Formula	Symmetry	Case	Functional	Remark	Result
Au1 Pd6 Sn1	P-6m2, #187	-	BLYP	doubtful: it includes the strain energy of another functional's geometry	formation energy -0.1 eV per atom
Ba3TcO6	C2/m	(010) surface, 12.0 Å film	r2SCAN meta-GGA	-	surface energy 0.7 J/m²
Ca4 Hf1 O8 Pt1	P2/m, #10	-	GW (G0W0 from r²SCAN)	-	computed band gap 3.2 eV
Al2 Mg1 O4	Cmcm, #63	Ru_{Al} defect, 1 in 12	HSE06 hybrid DFT	-	computed widest gap near the Fermi level 2.336 eV; computed gap between filled and empty levels 2.336 eV; net spin moment of the cell 1 μB; largest spin moment on one atom 0.697 μB
HfTa5W6	C2/m	-	r2SCAN meta-GGA	-	lattice constant a 7.937 Å; lattice constant b 13.75 Å; lattice constant c 4.583 Å
Cr3Si-type V3Ge	-	-	r²SCAN-L	-	density of states within about 0.4 eV of the Fermi level 1.262 states/eV per atom
Bi1 Mo4 N12 Y3	C2, #5	-	DSH	-	computed band gap 2.3 eV
Ag4 Zr1	I4/m, #87	-	r2SCAN meta-GGA	-	lattice constant a 6.610 Å; lattice constant c 4.110 Å; density 9.667 g/cm³; mean distance to the nearest neighbour 2.922 Å; shortest distance between two atoms 2.919 Å
Co4 Ga3 Mg1	R-3m, #166	-	PET-OMat-S (machine-learned potential)	-	lowest optical phonon at the zone centre (negative if imaginary) 125.2 cm⁻¹
β-KP2SbSe6	-	Ca_{K} defect, 1 in 4	HSE06 hybrid DFT	doubtful: it includes the strain energy of another functional's geometry	substitution energy -0.2 eV
WO3	P-421m	Pd substituting for W, 1 in 8	r²SCAN+rVV10	-	net spin moment of the cell 2 μB; largest spin moment on one atom 0.779 μB
CsRbIn2O2	Cm	-	SevenNet-l3i5 (machine-learned potential)	without LO-TO splitting	highest zone-center phonon frequency 292 cm⁻¹
CoGaGe	P4/nmm	(100) surface, 9.8 Å film	DFT-LDA	-	computed band gap 0.0 eV
orthorhombic NiGe	-	(110) surface plane, 7.2 Å film	MACE-MPA-0 (machine-learned potential)	-	surface energy 1.4 J/m²
B2 S5 Sr2	P1, #1	Sb_{S} defect (site 5 of 5), 1 in 20	r²SCAN+D3(BJ)	-	computed widest gap near the Fermi level 1.188 eV; computed gap between filled and empty levels 1.188 eV
Hf1 Nb1 S6 Zr1	P312, #149	-	HSEsol	-	computed band gap 0.0 eV
C1 Co1 Fe2 Ga1	P2/m, #10	-	optPBE-vdW	-	density of states within about 0.4 eV of the Fermi level 0.998 states/eV per atom; spin polarisation near the Fermi level -31.56 %; largest spin moment on one atom 1.096 μB
Nb3 Si2	P4/mbm, #127	Cd_{Nb} defect (4-fold site), 1 in 18	r2SCAN meta-GGA	-	density of states within about 0.4 eV of the Fermi level 0.464 states/eV per atom
Ga4 In1 P4 Sb1	Imm2, #44	-	HSE06 hybrid DFT	-	computed widest gap near the Fermi level 0.811 eV; computed gap between filled and empty levels 0.811 eV
SrRu2O6	P-31m	Mg substituting for Ru, 25% Mg	B1WC	doubtful	computed gap between filled and empty levels 0.167 eV
Hf1 Mn2 Ta1	Fm-3m, #225	-	r2SCAN meta-GGA	-	lattice constant a 6.184 Å; density 13.18 g/cm³; mean distance to the nearest neighbour 2.678 Å; mean distance from Mn to its 8 nearest neighbours 2.678 Å
Al1 Ga1 Mg1 O4	Cm, #8	Zn_{Al} defect (6-fold site), 1 in 8	r2SCAN meta-GGA	-	computed widest gap near the Fermi level 3.763 eV; computed gap between filled and empty levels 0.303 eV
YAu2Al3	P6/mmm	-	vdW-DF2	-	density of states within about 0.4 eV of the Fermi level 0.285 states/eV per atom
SrMg9Pd3	P-1	neutral Mg vacancy (next to 7 Mg and 3 Pd), 26-atom cell, from the pure elements	vdW-DF-cx	doubtful: it includes the strain energy of another functional's geometry	formation energy 1.1 eV